DFT results

According to PBEsol on HSE06 geometries, a pair made of an O-on-C substitution and a N-on-C substitution in 4H-SiC (4H polytype, charge 0, spin 1/2, on the hexagonal site of C and the quasi-cubic site of C, about Cs symmetry, nucleus: C with 4 Si at 1.87 Å, 1.87 Å from the atom with the most spin, mean of 2 alike) (remark: this charge is never the stable one) has a ¹³C Fermi contact term a of 10.1 MHz, an anisotropic ¹³C HFC A_aniso (A∥ = A_iso + 2A_aniso) of 2.72 MHz and a spin-up minus spin-down electron count in the atom's Voronoi cell of 0.035 electrons.